| compound | case | theory | remark | result |
|---|---|---|---|---|
| wurtzite ZnO with Mg on 50% of the cation sites | (0001) film at +2% biaxial strain, one quasi-random Zn24Mg24O48 cell, single domain | DFT (r2SCAN) | the same calculation in r2SCAN+rVV10 missed its lab check | clamped-film piezoelectric coefficient d33,f along the film normal 15.24 pm/V |
| wurtzite GaN with La on 41.7% of the cation sites | stress-free, one quasi-random Ga28La20N48 cell, single domain | DFT (PBEsol) | the same calculation in r2SCAN+rVV10 missed its lab check | effective thin-film piezoelectric constant d33,f, clamped in plane, along c 8.07 pm/V |
| wurtzite GaN with Sc on 50% of the cation sites | (0001) film at -2% biaxial strain, one quasi-random Ga24Sc24N48 cell, single domain | DFT (PBEsol) | the same calculation in r2SCAN+rVV10 missed its lab check | clamped-film piezoelectric coefficient d33,f along the film normal 8.99 pm/V |
| polar orthorhombic (Pca21) Hf0.25Zr0.75O2 with Gd on 12.5% of the cation sites and compensating vacancies on 3.12% of the O sites | stress-free, one quasi-random Zr21Hf7Gd4O62 cell, single domain, axis 1 the long one and 3 along the polarization as counted from fluorite | hybrid DFT (HSE06) | not checked against measurements; the polar phase is strongly distorted; a more distorted form of the stress-free polar phase is lower; linear only in small strains; functionals disagree widely | effective thin-film piezoelectric constant d33,f, clamped in plane, along c -1.79 pm/V |
| Hf₀.₅Zr₀.₅O₂:Gd (Pca2₁, 6.25% cation-site substitution, 1.56% of O sites vacant for charge balance) | (001) film, +1% biaxial strain, Hf₁₅Zr₁₅Gd₂O₆₃ SQS cell, single domain, axis 1 = long axis, axis 3 ∥ P (fluorite reference) | DFT (LDA) | not checked against measurements | clamped-film piezoelectric coefficient d33,f along the film normal -5.18 pm/V |
| wurtzite-type AlN with scandium substituted on 16.7% of the cation sites | (0001) film, +3% biaxial strain, one Al₄₀Sc₈N₄₈ SQS, single-domain | DFT (PBEsol) | not checked against measurements | clamped-film piezoelectric coefficient d33,f along the film normal 17.45 pm/V |
| (Ca, Si)-codoped w-AlN with Ca on 8.33% and Si on 8.33% of cation sites | (0001) film, -2% biaxial strain, one Al₄₀Ca₄Si₄N₄₈ SQS, single-domain | r²SCAN+rVV10 | this method missed its lab check | clamped-film piezoelectric coefficient d33,f along the film normal 2.97 pm/V |
| polar orthorhombic (Pca21) ZrO2 with Er on 6.25% of the cation sites and compensating vacancies on 1.56% of the O sites | (001) film at +2% biaxial strain, one quasi-random Zr30Er2O63 cell, single domain, axis 1 the long one and 3 along the polarization as counted from fluorite | r²SCAN+rVV10 | not checked against measurements | clamped-film piezoelectric coefficient d33,f along the film normal -6.15 pm/V |